DFT results

gaseous Si2Cl6⁺ (doublet, cation of: hexachlorodisilane (HCDS)) was studied in ωB97X-D3(BJ), where its Hirshfeld charge on the central Si atom equals 0.36 e, its Hirshfeld charge on the trichlorosilyl ligand equals 0.50 e, its Hirshfeld charge on each lone Cl on the central Si equals 0.05 e, its Hirshfeld spin population on the central Si atom equals 0.25, its Hirshfeld spin population on the trichlorosilyl ligand equals 0.50 and its Hirshfeld spin population on each lone Cl on the central Si equals 0.08.
Within ωB97X-D3(BJ), gaseous SiH2(SiMe3)⁻ (singlet, anion of: dihydrido(trimethylsilyl)silicon) is found to have a Hirshfeld charge on the central Si atom of -0.38 e, a Hirshfeld charge on each lone H on the central Si of -0.14 e and a Hirshfeld charge on the trimethylsilyl ligand of -0.33 e.
gaseous Si(CH2SiMe3)Cl3 (name: trichloro(trimethylsilylmethyl)silane) was studied in ωB97X-D3(BJ), where its Hirshfeld charge on the central Si atom equals 0.36 e, its Hirshfeld charge on the trimethylsilylmethyl ligand equals -0.03 e and its Hirshfeld charge on each Cl atom equals -0.11 e.
Within ωB97X-D3(BJ), gaseous Si(SiH3)2⁺ (doublet, cation of: bis(silyl)silicon) is found to have a Hirshfeld charge on the central Si atom of 0.46 e, a Hirshfeld charge on each silyl ligand of 0.27 e, a Hirshfeld spin population on the central Si atom of 0.74 and a Hirshfeld spin population on each silyl ligand of 0.13.
gaseous SiMe2(SiMe3)⁺ (singlet, cation of: dimethyl(trimethylsilyl)silicon) was studied in ωB97X-D3(BJ), where its Hirshfeld charge on the central Si atom equals 0.56 e, its Hirshfeld charge on each methyl ligand equals 0.06 e and its Hirshfeld charge on the trimethylsilyl ligand equals 0.32 e.
gaseous Si(SiCl3)Cl2⁻ (singlet, anion of: dichloro(trichlorosilyl)silicon) was studied in ωB97X-D3(BJ), where its Hirshfeld charge on the central Si atom equals -0.10 e, its Hirshfeld charge on the trichlorosilyl ligand equals -0.38 e and its Hirshfeld charge on each lone Cl on the central Si equals -0.26 e.
gaseous Si(SiH3)Cl3⁻ (doublet, anion of: trichloro(silyl)silane) was studied in ωB97X-D3(BJ), where its Hirshfeld charge on the central Si atom equals 0.07 e, its Hirshfeld charge on the silyl ligand equals -0.17 e, its least positive Hirshfeld charge on one Cl atom equals -0.33 e, its most positive Hirshfeld charge on one Cl atom equals -0.22 e, its Hirshfeld spin population on the central Si atom equals 0.55 and its Hirshfeld spin population on the silyl ligand equals 0.06.
gaseous Si(SiCl3)Cl⁻ (doublet, anion of: chloro(trichlorosilyl)silicon) was studied in ωB97X-D3(BJ), where its Hirshfeld charge on the central Si atom equals -0.25 e, its Hirshfeld charge on the trichlorosilyl ligand equals -0.47 e, its Hirshfeld charge on the lone Cl on the central Si equals -0.28 e, its Hirshfeld spin population on the central Si atom equals 0.72, its Hirshfeld spin population on the trichlorosilyl ligand equals 0.20 and its Hirshfeld spin population on the lone Cl on the central Si equals 0.08.
Within ωB97X-D3(BJ), gaseous SiMe2(OSiMe3)⁻ (singlet, anion of: dimethyl(trimethylsiloxo)silicon) is found to have a Hirshfeld charge on the central Si atom of -0.05 e, a Hirshfeld charge on each methyl ligand of -0.26 e and a Hirshfeld charge on the trimethylsiloxo ligand of -0.43 e.
Within ωB97X-D3(BJ), gaseous SiH3SiH (name: silylsilylene) is found to have a Hirshfeld charge on the central Si atom of 0.15 e, a Hirshfeld charge on the lone H on the central Si of -0.09 e and a Hirshfeld charge on the silyl ligand of -0.06 e.
gaseous SiCl2(OSiH3) (name: dichloro(siloxo)silicon) was studied in ωB97X-D3(BJ), where its Hirshfeld charge on the central Si atom equals 0.37 e, its least positive Hirshfeld charge on one Cl atom equals -0.11 e, its most positive Hirshfeld charge on one Cl atom equals -0.10 e, its Hirshfeld charge on the siloxo ligand equals -0.15 e, its Hirshfeld spin population on the central Si atom equals 0.69 and its lowest Hirshfeld spin population on one Cl atom equals 0.11.
gaseous Si2Me6⁺ (doublet, cation of: hexamethyldisilane) was studied in ωB97X-D3(BJ), where its Hirshfeld charge on the central Si atom equals 0.43 e, its Hirshfeld charge on each methyl ligand equals 0.02 e, its Hirshfeld charge on the trimethylsilyl ligand equals 0.50 e, its Hirshfeld spin population on the central Si atom equals 0.33, its Hirshfeld spin population on each methyl ligand equals 0.06 and its Hirshfeld spin population on the trimethylsilyl ligand equals 0.50.
gaseous Si(SiMe3)F3⁻ (doublet, anion of: trifluoro(trimethylsilyl)silane) was studied in ωB97X-D3(BJ) (remark: the ion is at best metastable), where its Hirshfeld charge on the central Si atom equals 0.16 e, its Hirshfeld charge on the trimethylsilyl ligand equals -0.32 e, its least positive Hirshfeld charge on one F atom equals -0.31 e, its most positive Hirshfeld charge on one F atom equals -0.27 e, its Hirshfeld spin population on the central Si atom equals 0.49 and its Hirshfeld spin population on the trimethylsilyl ligand equals 0.38.
Within ωB97X-D3(BJ), gaseous Si3H8⁻ (doublet, anion of: trisilane) (remark: the ion is at best metastable) is found to have a Hirshfeld charge on the central Si atom of -0.08 e, a Hirshfeld charge on each lone H on the central Si of -0.11 e, a Hirshfeld charge on each silyl ligand of -0.35 e, a Hirshfeld spin population on the central Si atom of 0.33, a Hirshfeld spin population on each lone H on the central Si of 0.01 and a Hirshfeld spin population on each silyl ligand of 0.33.